Zr<sub>2</sub>Cu<sub>4</sub>As<sub>5</sub> [I4/mmm, no. 139]
functional: r2SCAN
energy of formation: -0.49 eV per atom